crystal; symmetry; case; functional; remark; result
amorphous phase of In-Ga-Zn-O with 2:1:3 cation stoichiometry; -; "Ga atom (neighbours O at 1.84, 1.87 and 1.88 Å; H at 1.55 Å; nearest metal Zn at 3.04 Å; 1.55 Å from the defect) at interstitial H (charge -1; as H on metal; nearest metals Ga at 1.6 Å, Zn at 1.9 Å, Zn at 3.1 Å, In at 3.2 Å and In at 3.3 Å)"; r2SCAN ΔSCF; "not checked against measurements; a learned potential made the glass; usually not the lowest form at this charge; includes a lasting rearrangement of the glass; without the cell's charged background, about 0.2 eV higher per unit of positive charge"; core-electron binding energy shift ΔCEBE of Ga 2p from the Ga mean in the defect-free film -0.21 eV
monoclinic hafnium(IV) oxide; -; tantalum-indium pair (Ta_Hf–In_Hf), charge -1, spin 1/2, about C1 symmetry, nucleus: O with 3 Hf at 2.16 to 2.25 Å and 1 Ta at 2.17 Å, 2.17 Å from the atom with the most spin; DD-PBE0 on HSE06 geometries; -; "¹⁷O Fermi contact term 1.29 MHz; uniaxial hyperfine constant b of the oxygen-17 nucleus (A∥ = a + 2b) -3.99 MHz; ¹⁷O nuclear quadrupole coupling e²Qq/h -1.05 MHz; spin-up minus spin-down electron count in the atom's Voronoi cell 0.042 electrons"
tungsten silicide; I4/mmm; phosphorus interstitial migration, on the way P takes a site of Si and pushes that atom out, in the slowest direction, within the (001) plane; PBEsol + harmonic transition-state theory on rescaled r2SCAN geometries and vibrations; "not checked against measurements; most of the impurity would be trapped at vacancies, so a measured diffusivity would be lower; reaching this path from the most stable site may cost more"; "base-10 logarithm of the diffusivity D (m²/s) at 100 °C -24.1; base-10 logarithm of the diffusivity D (m²/s) at 400 °C -16.4; base-10 logarithm of the diffusivity D (m²/s) at 800 °C -12.7; diffusion activation energy Q (from the slope of the Arrhenius plot at 400 °C) 1.29 eV; log₁₀[D₀/(m² s⁻¹)] at 400 °C -6.7"
one adsorbed Sb atom on the bare (100) surface of TaC; -; -; rev-vdW-DF2; the same calculation in r2SCAN+rVV10 missed its lab check on barriers; ΔE_hop, easy direction 0.895 eV
Nb in place of one Si atom 0.4 Å below the Si-terminated TaSi2(10-12) surface; -; -; RPBE on rescaled rev-vdW-DF2 geometries; the same calculation in rev-vdW-DF2 missed its lab check on pure metals; "substitutional formation energy E_form (Nb supplied by solid niobium, Si removed to solid silicon) 1.51 eV; energy of segregation from the corresponding site 4.2 Å deep to this site (negative if favorable) -0.29 eV"
the reaction Co(acac)2* → Co(CH3C(O)CHC(CH2)O)(acac)* + H* on Si-terminated CoSi2(111) precovered with 4.7 I per nm²; -; 1.49 nm² cell, acac: acetylacetonate; harmonic transition-state theory on rev-vdW-DF2; "this method missed its lab check on clean surfaces' barriers; the layer rearranges into a higher form than its reference, and a lower one may exist; may be too fast, as any rise to the separated fragments isn't counted"; "log₁₀ of the forward rate constant k_f (s⁻¹) at 200 °C 6.3; log₁₀ of the forward rate constant k_f (s⁻¹) at 300 °C 7.1; log₁₀ of the forward rate constant k_f (s⁻¹) at 400 °C 7.7; common logarithm of the reaction probability per surface collision from the gas phase at 300 °C, layer blocking not included -3.9"
H-covered Si(001)-2×1 with rebonded SB steps; -; reaction H* + H* → H2(g) (recombinative desorption) at the two atoms of the upper terrace's last dimer (Si-H and Ge-H), 4.73 nm² cell; r2SCAN+rVV10; -; "TS distance between the two H atoms that become bonded 0.97 Å; transition-state interatomic distance of the Si–H bond broken in the reaction 1.68 Å; transition-state interatomic distance of the Ge–H bond broken in the reaction 2.12 Å; minimum possible magnitude of the imaginary frequency at the saddle point 756 cm^-1"
manganese substituted on a Si site at the CSL interface between C54-type TiSi2(001) and Ta-terminated WC-type TaN(0001); -; substituting on the most open Si site, one solute atom per 1.38 nm², matched at 7:19 surface cells, rotated by 4.2°, TaN strained by -1.2% and -1.8%, with a the shortest axis and c the longest; r2SCAN; "not checked against measurements; an idealized interface, with no sites tried inside the TaN; may depend strongly on the coverage; the host has moments that may be an artifact"; segregation energy from substitutional solution in the TiSi2 bulk (negative when the solute is bound) -0.70 eV